First-principles data

* GdVO4 (gadolinium orthovanadate) (P4/nbm, tetragonal): r2SCAN centroid of the Gd-projected phonon DOS 128 cm^-1, centroid of the V-projected phonon DOS 394 cm^-1, centroid of the O-projected phonon DOS 435 cm^-1
* MgFeInO4 (Imma, orthorhombic): r2SCAN+U centroid of the Mg-projected phonon DOS 319 cm^-1, centroid of the Fe-projected phonon DOS 265 cm^-1, centroid of the In-projected phonon DOS 184 cm^-1, centroid of the O-projected phonon DOS 436 cm^-1